DFT results

| Crystal | Theory | Work per unit area to separate the interface into two free surfaces [J/m²] | Minimum atom–atom distance between film and substrate [Å] | Interfacial dipole shift [eV] |
|---|---|---|---|---|
| Pnma Sb2Se3(100) on Pnma MoO3(100) | r2SCAN+rVV10 | 0.261 | 2.96 | -1.57 |